Simulation summary

amorphous In-Ga-Zn oxide (In:Ga:Zn = 10:1:1), O atom (neighbours Ga at 1.87 Å (which has 5 O), In at 2.09 Å (6 O), In at 2.19 Å (5 O)), defect-free, quenched sample 3 by LAK ΔSCF on r²SCAN geometries (remark: not checked against measurements; a learned potential made the glass) → ΔE_B(O 1s) with respect to the pristine-film O average 0.06 eV